formula, symmetry, case, theory, remark, result
Ir, "Fm-3m, cubic", "B_i at the 1/2⟨110⟩ 60° dislocation, Burgers vector 1/2⟨110⟩, line along ⟨110⟩, glide plane (111), one defect per 8.1 Å of line", RPBE on PBEsol geometries, the same calculation in r2SCAN missed its lab check in other metals, dislocation binding energy E_b (E_b > 0 means attraction) 1.15 eV
GaN, "P6_3mc, hexagonal", "Cr replacing Ga at an edge-type threading dislocation with an a-type Burgers vector, Burgers vector 1/3⟨11-20⟩, line along [0001], glide plane (1-100), core structure: 5/7 ring, one defect per 10.4 Å of line", DFT-r2SCAN, this method missed its lab check in Si, "binding energy to the dislocation, positive if they attract, Fermi level 51% of the way up the gap, charge 0 at the core and +1 in the bulk 0.88 eV; segregation energy to the dislocation for charge state +1, sign chosen so that positive means attraction 0.80 eV; segregation energy to the dislocation for charge state 0, sign chosen so that positive means attraction 1.49 eV"
Si, "Fd-3m, cubic", "Si vacancy at the interstitial-type Frank partial dislocation, Burgers vector 1/3⟨111⟩, line along ⟨110⟩, fault plane (111), core structure: 5/7 ring, with every atom fourfold, one defect per 15.4 Å of line", dielectric-dependent r2SCAN hybrid on r2SCAN geometries, the same calculation in r2SCAN missed its lab check, "segregation energy to the dislocation for charge state 0, sign chosen so that positive means attraction 2.76 eV"
Ru, "P6_3/mmc, hexagonal", "Al replacing Ru at the 1/3⟨11-20⟩(0001) edge dislocation, Burgers vector 1/3⟨11-20⟩, line along ⟨1-100⟩, glide plane (0001), one defect per 9.3 Å of line", RPBE on PBEsol geometries, the same calculation in r2SCAN missed its lab check in other metals, dislocation binding energy E_b (E_b > 0 means attraction) 0.96 eV
Ge, "Fd-3m, cubic", "substitutional Al on the Ge site at the 90° Shockley partial dislocation, Burgers vector 1/6⟨112⟩, line along ⟨110⟩, glide plane (111), core structure: glide set, with the double-period reconstruction, one defect per 16.1 Å of line", DFT-r2SCAN, this method missed its lab check in Si, "segregation energy to the dislocation for charge state -1, sign chosen so that positive means attraction 0.32 eV"
Co, "P6_3/mmc, hexagonal", "Sc replacing Co at the 1/3⟨11-20⟩(0001) edge dislocation, Burgers vector 1/3⟨11-20⟩, line along ⟨1-100⟩, glide plane (0001), one defect per 8.7 Å of line", r2SCAN on RPBE geometries, this method missed its lab check in other metals; this method wrongly puts fcc cobalt below hcp, dislocation binding energy E_b (E_b > 0 means attraction) 0.68 eV
GaAs, "F-43m, cubic", "sulfur on the arsenic sublattice at the As-core 30° Shockley partial dislocation, Burgers vector 1/6⟨112⟩, line along ⟨110⟩, glide plane (111), core structure: glide set, with its core atoms paired along the line, one defect per 16.0 Å of line", HSE06 on r2SCAN geometries, "the same calculation in r2SCAN missed its lab check in Si; includes the potential of a charged line, which depends on the cell", "segregation energy from the bulk (charge state +1) to the dislocation core (charge state -1), Fermi level at mid-gap, sign chosen so that positive means attraction 0.81 eV; segregation energy to the dislocation for charge state +1, sign chosen so that positive means attraction 0.10 eV"
Ta, "Im-3m, cubic", "B interstitial at the 1/2⟨111⟩ edge dislocation, Burgers vector 1/2⟨111⟩, line along ⟨112⟩, glide plane (110), one defect per 8.0 Å of line", r2SCAN on PBEsol geometries, this method missed its lab check, dislocation binding energy E_b (E_b > 0 means attraction) 0.91 eV